We ran PBEsol on the (010) surface plane of calcium zinc fluoride CaZnF<sub>4</sub> (space group Cmmm) (14.1 Å film) and found that its surface energy per unit area is 0.5 J/m².
We ran PBEsol on a thin film exposing the (10-10) face of zirconium (about 11 Å thick, with Ta for the outermost Zr) and found that its vacuum work function is 4.1 eV.
When a neutral vacancy on the K sublattice (VK) in potassium copper sulfide KCu<sub>4</sub>S<sub>3</sub> (space group P4/mmm) (32-atom cell, from the pure elements) is calculated with PET-MAD-S 1.6 (machine-learned potential), the formation enthalpy is 2.6 eV.
We ran r2SCAN on a (110) film of InAs (about 9 Å thick) and found that its VBM depth below vacuum is 5.1 eV.
When a two-dimensional structure of manganese(III) chloride (space group P3<sub>2</sub>12) (1 layer) is calculated with LDA (remark: not the ground state), the net magnetization is 1.0 μB/atom.
When a two-dimensional structure of Hf<sub>3</sub>SSe<sub>5</sub> (space group R3) (2 layers) is calculated with rev-vdW-DF2, the effective mass of electrons is 0.35 mₑ.
When N substituting for O (site 3 of 3) in SbPO5 (space group C2/c) (1 in 20) is calculated with LDA, the total spin magnetic moment of the cell is 1 μB and the maximum site-projected spin moment is 0.463 μB.
We ran PBEsol on the (010) surface of SnSiO4 (space group P21212) (9.8 Å film) and found that its surface energy per unit area is 1.1 J/m².
Experiment gives InSb (F-43m) a formation enthalpy of -30.5 kJ/mol (298.15 K). When beta-tin-type InSb (space group I-4m2) is calculated with revPBE (remark: doubtful: it includes the strain energy of another functional's geometry), the E<sub>f</sub> is 0.0 eV per atom.
We ran PBEsol on a neutral vacancy on the Bi sublattice (VBi) in cubic platinum dibismuthide (24-atom cell) and found that its mean radial shift ⟨Δr⟩ of the defect's first neighbours (negative if inward) is -0.067 Å and its displacement d<sub>max</sub> of the most displaced host atom is 0.400 Å.
When the tantalum niobium carbide Ta<sub>2</sub>Nb<sub>4</sub>C<sub>3</sub> (space group C2/m) is calculated with PBE, the D(E) averaged from about 0.4 eV below to about 0.4 eV above E<sub>F</sub> is 0.418 states/eV per atom.
We ran PBE+D3(BJ) on the (11-20) surface plane of ordered CdS<sub>0.5</sub>Te<sub>0.5</sub> (space group P3m1) (8.6 Å film) (remark: doubtful: it includes the strain energy of another functional's geometry) and found that its surface energy per unit area is 0.3 J/m².
We ran PBE on the (110) surface plane of MoReS<sub>2</sub>Te<sub>2</sub> (space group Imm2) (15.3 Å film) and found that its D(E) averaged from about 0.2 eV below to about 0.2 eV above E<sub>F</sub> is 0.324 states/eV per atom.
We ran LDA+SOC on the (100) surface plane of copper arsenide Cu<sub>2</sub>As (space group P4/nmm) (9.4 Å film) and found that its D(E) averaged from about 0.2 eV below to about 0.2 eV above E<sub>F</sub> is 0.306 states/eV per atom.
When a B-for-C substitution (BC) (site 1 of 3) in 6H-silicon carbide (1 in 24) is calculated with PBE (remark: doubtful: it includes the strain energy of another functional's geometry), the energy of substitution is 2.0 eV.
When a two-dimensional structure of HfSSe (space group P3m1) (4 layers) is calculated with PBE0@PBE, the electron affinity is 4.4 eV.